According to r²SCAN on HSE06 geometries, a Ca–N defect pair (Ca_Hf–N_O) in monoclinic HfO2 (charge +1, spin 1, on the O site with 3 Hf at a mean 2.08 Å, about C1 symmetry, nucleus: Hf with 6 O at 2.04 to 2.20 Å and 1 N at 2.30 Å, 2.3 Å from the atom with the most spin) has a net spin on the atom (in its Voronoi cell) of 0.015 electrons.